4H-silicon carbide, interstitial Si, in its lowest form at each charge; r2SCAN (remark: not checked against measurements); trace of the relaxation volume tensor for q = -2, EF at the VBM 21.4 Å³; relaxation volume ΔV_rel of the -2 charge state, Fermi energy at the conduction band edge 20.6 Å³; gradient of formation energy against tensile biaxial strain, (001) plane, charge -2, p-type limit (EF at VBM) -523 meV/%; strain sensitivity of the defect formation energy under [100] uniaxial tensile stress, signed minimum over orientations (q = -2, Fermi level at VBM) -308 meV/%; max ∂E_form/∂ε for [100] uniaxial stress, tension positive, maximum taken over orientations, charge state q = -2, εF = VBM -66 meV/%